{"compound": "ZrGe", "system": "(10-10) film, about 10 Å thick", "method": "DFT (PBEsol)", "workfunction [eV]": 4.20}
{"compound": "(100) W₂Mo₃ surface", "space_group": "C2/m", "system": "film thickness 6.5 Å", "method": "r2SCAN meta-GGA", "workfunction [eV]": 4.13}
{"compound": "(100) TiNbGe₂ surface", "space_group": "Cmmm", "system": "film thickness 5.4 Å", "method": "DFT-LDA", "workfunction [eV]": 4.15}
{"compound": "(001) Ni₃In₂Bi₂ surface", "space_group": "C2/m", "system": "film thickness 5.1 Å", "method": "DFT (PBEsol)", "workfunction [eV]": 4.20}
{"compound": "(110) HfCo₂Si surface", "space_group": "P4/mmm", "system": "film thickness 3.9 Å", "method": "DFT (PBEsol)", "workfunction [eV]": 4.31}
{"compound": "HfSe₂", "system": "P-on-Se substitution in a sheet, 12.5% P doping", "method": "DFT-LDA", "workfunction [eV]": 5.79}
{"compound": "(10-10) MnPdTe₂ surface", "space_group": "P-3m1", "system": "film thickness 7.1 Å", "method": "DFT (PBEsol)", "workfunction [eV]": 4.72}
{"compound": "Fe2PtNi9", "space_group": "P-3m1", "system": "(0001) surface, 6.2 Å film", "method": "DFT (PBE)", "workfunction [eV]": 5.07}
{"compound": "B2 CoAl", "space_group": "Pm-3m", "system": "(110) surface, 18.1 Å film", "method": "r2SCAN meta-GGA", "workfunction [eV]": 4.91}
{"compound": "MgSi", "space_group": "P-1", "system": "(010) surface, 17.3 Å film", "method": "BLYP", "workfunction [eV]": 2.87}
{"compound": "(11-20) IrNi₃ surface", "space_group": "R-3m", "system": "film thickness 6.5 Å", "method": "DFT (PBE)", "workfunction [eV]": 4.57}
{"compound": "(100) LaNi₂P₂ surface", "space_group": "I4/mmm", "system": "film thickness 5.9 Å", "method": "DFT (PBEsol)", "remark": "doubtful: this method may have relaxed the cell to another structure than the given one", "workfunction [eV]": 3.74}
{"compound": "orthorhombic PtSi", "space_group": "Pnma", "system": "(001) surface, 9.0 Å film", "method": "DFT (PBEsol)", "workfunction [eV]": 4.79, "measured": "PtSi (Pnma): work function 5.4 eV (300 K)"}
{"compound": "ZnIn₂S₄", "system": "neutral In vacancy (4-fold site) in a sheet, 28-atom simulation cell", "method": "PBE+D3", "remark": "doubtful", "workfunction [eV]": 6.72}
{"compound": "Ta₃Ga₂", "system": "thin (100)-oriented layer, about 10 Å thick, with cadmium in place of the outermost gallium", "method": "DFT (PBEsol)", "workfunction [eV]": 4.46}
{"compound": "(111) Ta₃Cu surface", "space_group": "Pm-3m", "system": "film thickness 9.3 Å", "method": "r2SCAN meta-GGA", "workfunction [eV]": 4.69}